First-principles data

| Formula | Space group | System | Theory | Result |
|---|---|---|---|---|
| diiron silicide | P-3m1, #164 | ε_[0001] = -0.8%, uniaxial | OFR2 | density of states within about 0.2 eV of the Fermi level 0.467 states/eV per atom; spin polarisation near the Fermi level 77.51 %; largest spin moment on one atom 2.569 μB |
| BaSr2Hg4 | Immm, #71 | - | MS-B86bl | density of states within about 0.2 eV of the Fermi level 0.760 states/eV per atom |
| In5PSb4 | Cmmm | - | PBEsol | density of states within about 0.2 eV of the Fermi level 0.477 states/eV per atom |
| Rb2TiWN4 | I-4, #82 | - | PBEsol0+SOC | volume 18 Å³/atom |